DFT results

Calculations on Ti2CN [P4/mmm] with GFN1-xTB (tight binding) yield an average volume per atom of 9.5 Å³/atom.
With DFT-PBEsol, we obtain for PbTiS3 [P4mm] a bulk elastic modulus of 32 GPa.